Sn2Sb2Te4S (P-3m1), electrons by HSE06 with spin–orbit coupling → S (300 K, doping 1e+18 cm⁻³) -211 μV/K, S (300 K, doping 1e+19 cm⁻³) -104 μV/K, S (300 K, doping 1e+20 cm⁻³) -88 μV/K